Calculated properties

With mBEEF, we obtain for Zr2InN (R3m) a theoretical band gap Eg of 0.0 eV. Calculations on Ca2AsN3 (#36) with DFT (r2SCAN) yield a volumetric mass density of 3.623 g/cm^3, an average nearest-neighbor distance of 1.984 Å, a lattice parameter a of 11.11 Å, a unit-cell edge length b of 6.412 Å, a c lattice constant of 5.074 Å and an average bond length from Ca to its 4 closest atoms of 2.411 Å. Calculations on LaSi2TaO8 (#119) with DFT (PBEsol) yield a Hill-averaged shear modulus GH of 71.48 GPa, an E_VRH of 191.0 GPa, a c11 of 356.2 GPa, a c12 of 52.26 GPa and a c13 of 128.3 GPa. Calculations on In4P2AsSb (#156) with DFT (r2SCAN) yield a volumetric mass density of 5.197 g/cm^3, an average nearest-neighbor distance of 2.609 Å, a lattice parameter a of 4.313 Å, a c lattice constant of 14.23 Å and an average nearest-neighbor distance at the 4-coordinate In site of 2.653 Å. Calculations on RbAg2RhF6 (#148) (under biaxial strain of +1.6% in the (11-20) plane) with SevenNet-l3i5 (machine-learned potential) yield a V/N of 18 Å³/atom. Calculations on GeS (#156) (under biaxial strain of +1% in the (0001) plane) with DFT-LDA (remark: doubtful: it relaxed to a cell whose proportions differ from the given one's by over 8%) yield a theoretical band gap Eg of 0.0 eV. When unstrained GeS (Pnma) is measured, the band gap is 1.7 eV (approximate value). With PBEsol+DMFT, we obtain for CrW2Ni9 (#164) a max. long-lived d moment (PM state) of 3.997 μB and a largest instantaneous d-shell moment m_inst of 4.132 μB. With PET-OMAD-S (machine-learned potential), we obtain for LaCuAl5 (#123) an E_f of -0.2 eV atom⁻¹. With DFT (PBEsol), we obtain for RuRh2 (#139) a V/N of 13 Å³/atom. Calculations on In5Ga2P3Sb4 (R3m) with PET-MAD-S 1.6 (machine-learned potential) (remark: without LO-TO splitting) yield a highest phonon wavenumber at q = 0 (without LO–TO splitting) of 323 cm-1. Calculations on Cd2Ge2AsP3 (#5) (uniaxial strain ∥ [100]: -1%) with PET-OMat-S (machine-learned potential) yield a ΔE vs. the undeformed cell of 0.536 meV atom⁻¹ and a uniaxial tensile stress (negative in compression) of -0.715 GPa. Calculations on HfZrTa2V4Ge4 (#107) with DFT (r2SCAN) yield a density of states within about 0.4 eV of the Fermi energy of 0.445 states/eV per atom, an ω_max(Γ) of the simulation cell of 328.7 cm-1 and a mixing enthalpy with respect to P4mm HfTaV2Ge2 and P4mm ZrTaV2Ge2 of 0.297 meV atom⁻¹. Calculations on BaSrCdSb2 (#8) with PBEsol+D3(BJ) yield an E_f of -0.9 eV atom⁻¹. With DFT (r2SCAN), we obtain for BaAgO2 (#63) a density of states within about 0.2 eV of the Fermi energy of 0.758 states/eV per atom. Calculations on B1 AlN (under biaxial strain of -0.5% in the (001) plane) with WC yield a ΔE vs. the undeformed cell of 0.801 meV atom⁻¹ and a mean biaxial stress (tension positive) of -2.554 GPa. With PET-OMat-S (machine-learned potential), we obtain for YFe2GeSi (#107) a bulk modulus B of 124 GPa. Calculations on BaMg2S3 (P-3m1) with PET-MAD-S 1.6 (machine-learned potential) yield a V/N of 22 Å³/atom. Calculations on ordered Sn0.75Ge0.25O2 (#115) with DD-PBE0 yield a theoretical band gap Eg of 3.7 eV. Calculations on SrZn2O3 (#71) with r2SCAN+D4 yield a frequency of the lowest Γ-point optical mode (negative values denote imaginary frequencies) of 95.90 cm-1, an orientationally averaged electronic relative permittivity εr,∞ of 4.139 and an isotropically averaged refractive index n(λ → ∞) of 2.034. Calculations on Lu2Co2Al (#71) with SevenNet-l3i5 (machine-learned potential) yield a frequency of the lowest Γ-point optical mode (negative values denote imaginary frequencies) of 81.24 cm-1. Calculations on Sr2RuCdO6 (#12) with DFT (PBEsol) yield a density of states within about 0.2 eV of the Fermi energy of 0.486 states/eV per atom, a spin polarisation in the vicinity of the Fermi level of 99.05 %, a Hill-averaged shear modulus GH of 30.89 GPa, an E_VRH of 85.82 GPa, a maximum local spin moment of 1.073 μB and a Poisson's ratio (Voigt–Reuss–Hill average) of 0.389. With r2SCAN+rVV10, we obtain for Ni4MnCu3 (#42) a density of states within about 0.4 eV of the Fermi energy of 0.756 states/eV per atom, a spin polarisation in the vicinity of the Fermi level of -55.92 % and a maximum local spin moment of 3.768 μB. Calculations on CdBeZn2O4 (I-42m) with MS0 yield an average electron effective mass of 0.24 m_e. With PET-OMat-S (machine-learned potential), we obtain for NbAu4 (I4/m) a Hill-averaged shear modulus GH of 32.13 GPa, an E_VRH of 89.90 GPa, a c11 of 176.0 GPa, a c12 of 128.3 GPa, a c13 of 137.5 GPa and a c33 of 174.8 GPa. Calculations on Mg8NiRh3 (#12) with DFT (r2SCAN) yield an E_f of -0.3 eV atom⁻¹. With DFT-LDA, we obtain for Ti3In (#139) (under uniaxial strain of +2% in the [001] direction, other dimensions fixed) a frequency of the lowest Γ-point optical mode (negative values denote imaginary frequencies) of 124.4 cm-1. With DFT-LDA, we obtain for ZrInSi2 (#123) (remark: doubtful) an avg. Fermi velocity vF of 6.050 10⁵ m/s. With MGGAC, we obtain for Nd2Ni2GeSi (#187) a density of states within about 0.2 eV of the Fermi energy of 0.858 states/eV per atom, a spin polarisation in the vicinity of the Fermi level of 43.60 % and a maximum local spin moment of 2.732 μB. Calculations on NaCl-type InSe (uniaxial strain ∥ [001]: +3%) with DFT (PBEsol) yield a frequency of the lowest Γ-point optical mode (negative values denote imaginary frequencies) of 54.19 cm-1. Calculations on TlAlPAs (#115) with hybrid DFT (HSE06) (remark: without LO-TO splitting) yield a highest phonon wavenumber at q = 0 (without LO–TO splitting) of 403 cm-1. With HSE12, we obtain for RbPCl6 (#12) a theoretical band gap Eg of 3.7 eV. Calculations on ScPbIO6 (#149) with DFT (r2SCAN) yield a mh* (harmonic average over directions) of 0.683 m_e.